First-principles data

At the DFT (r2SCAN) level, a (0001)-oriented MnPt3Sb8 surface (R-3) (t_film = 7.4 Å) (remark: not the ground state) shows a density of states within about 0.2 eV of the Fermi energy of 0.526 states/eV per atom, a DOS spin polarization near E_F of -14.38 % and a maximum site-projected spin moment of 3.013 μ_B. According to DFT (PBEsol), Au replacing Mg (AuMg) in Mg2CdZn2O5 (I-4m2) (1 of 10 replaced) has a net μ_spin per cell of 0.994 μ_B and a maximum site-projected spin moment of 0.186 μ_B. According to DFT (PBEsol), a (010)-oriented V2Ti2O7 surface (C2/m) (t_film = 8.6 Å) has a magnetic moment of 0.36 μ_B/atom. At the hybrid DFT (HSE06) level, Zr3Ir2AuAl3 (P-62m) (remark: doubtful: it includes the strain energy of another functional's geometry) shows an E_form of -0.95 eV atom⁻¹. At the B1WC level, MgZn7SSe7 (Cm) shows a calculated widest DOS gap near the Fermi level E_F of 2.453 eV and a calculated E_LUMO − E_HOMO of 2.453 eV. At the DFT (PBEsol) level, a (0001)-oriented Nb3W surface (R-3m) (t_film = 3.7 Å) shows a work function of 3.84 eV. According to DFT (PBEsol), the (001) surface of Cu2InSn (Pmmn) (7.1 Å film) has a surface formation energy of 0.95 J/m^2. According to GW (G₀W₀@r2SCAN), Co substituting for B (4-fold site) in MgB4 (Pnma) (1 in 32) has a calculated widest DOS gap near the Fermi level E_F of 0.728 eV and a calculated E_LUMO − E_HOMO of 0.728 eV. According to DFT (r2SCAN), the (110) surface of Ca4Ga2N (I41/amd) (8.4 Å film) has a surface formation energy of 0.90 J/m^2. According to DFT (r2SCAN), a (010)-oriented PdAu6In2 surface (C2/m) (t_film = 6.2 Å) has a density of states within about 0.2 eV of the Fermi energy of 0.278 states/eV per atom. At the r2SCAN+D3(BJ) level, S replacing I (SI) (site 2 of 3) in ZrI2Cl (Amm2) (1 of 16 replaced) shows a substitution energy E_sub of -0.51 eV. According to vdW-DF2, Cl replacing O (ClO) (site 2 of 4) in Ti3SnO8 (P2) (1 of 32 replaced) (remark: doubtful: it includes the strain energy of another functional's geometry) has a substitution energy E_sub of 3.41 eV. According to hybrid DFT (HSE06), a (111)-oriented VCr surface (Fd-3m) (t_film = 6.6 Å) has a calculated energy gap of 0.00 eV. According to hybrid DFT (HSE06), Pt8CuAg3 (P-4m2) (remark: doubtful) has a density of states within about 0.4 eV of the Fermi energy of 0.261 states/eV per atom. According to DFT (r2SCAN), a (110)-oriented Ru4GeSi3 surface (P4/mmm) (t_film = 8.3 Å) has a density of states within about 0.2 eV of the Fermi energy of 0.383 states/eV per atom. According to DFT (PBEsol), a neutral Cu vacancy in Zr2CuS4 (I41/amd) (28-atom cell, from the pure elements) has a ΔE_f of 0.19 eV. At the EAM (force field) level, TaTi2Fe (Ama2) (remark: doubtful: it relaxed to a cell whose proportions differ from the given one's by over 8%) shows a mean atomic volume of 16.4 Å³/atom. At the DFT (r2SCAN) level, a neutral Te vacancy (3-fold site) in Zr4InTe8 (R-3m) (26-atom cell) shows a density of states within about 0.4 eV of the Fermi energy of 0.461 states/eV per atom. According to r2SCAN+SOC, a (100)-oriented Ir3Zn7 surface (C2/m) (t_film = 13.3 Å) (remark: doubtful: it includes the strain energy of another functional's geometry) has a surface formation energy of 1.83 J/m^2. At the hybrid DFT (HSE06) level, a (110)-oriented Sc4GeTe4 surface (C2/m) (t_film = 3.8 Å) shows a calculated energy gap of 0.96 eV. At the hybrid DFT (HSE06) level, thortveitite-type In2Ge2O7 (C2/m) shows a calculated widest DOS gap near the Fermi level E_F of 3.869 eV and a calculated E_LUMO − E_HOMO of 3.869 eV. Experiment gives it a band gap of 4.43 eV. According to HISS, the (101) surface of Ag3Cu2 (P4/mmm) (11.1 Å film) has a density of states within about 0.2 eV of the Fermi energy of 0.227 states/eV per atom. According to DFT (r2SCAN), Ag4In4Se3S5 (P1) has an E_form of -0.56 eV atom⁻¹. At the DFT (PBEsol) level, a (10-11)-oriented RhPt2Al4 surface (R-3m) (t_film = 10.8 Å) shows a density of states within about 0.2 eV of the Fermi energy of 0.193 states/eV per atom. According to PET-MAD-S 1.6 (machine-learned potential), a neutral W vacancy in TiWMo2Si8 (P4/mmm) (48-atom cell, from the pure elements) has a ΔE_f of 3.80 eV. According to rev-vdW-DF2, GeI2 (P63mc) has a hole effective mass (harmonic mean over directions) of 1.444 m_0. According to r2SCAN+D3(BJ), B replacing S (BS) in GaS (R-3m) (1 of 14 replaced) (remark: doubtful) has an average bond length at the dopant site (3 nearest neighbors) of 2.023 angstrom. According to r2SCAN+rVV10, Co replacing Li (CoLi) in LiMgH3 (R-3) (1 of 8 replaced) has a net μ_spin per cell of 2 μ_B and a maximum site-projected spin moment of 1.732 μ_B. According to HISS, the neutral N interstitial (N_i) in Mo12IrNiAl2 (Pmm2) (periodic cell with 32 atoms) has a density of states within about 0.4 eV of the Fermi energy of 0.519 states/eV per atom. At the OFR2 level, Al replacing As (AlAs) (3-fold site) in monoclinic As2Te3 (1 of 12 replaced) (remark: doubtful: it includes the strain energy of another functional's geometry) shows a substitution energy E_sub of -0.76 eV. At the DFT (r2SCAN) level, a (110) film of Ta2WCu (about 9 Å thick, with Ag for the outermost Cu) shows a work function of 4.94 eV. At the DFT (PBEsol) level, a thin film exposing the (010) face of TiSiO4 (≈9-Å-thick layer with the outermost O substituted by S, indices in the ordered crystal's lattice basis) shows an average nearest-neighbour interatomic distance of 1.826 angstrom, a separation of the outermost nuclei along the surface normal of 9.768 angstrom and a nearest-neighbor distance between a substituted site and the rest of the film of 2.134 angstrom.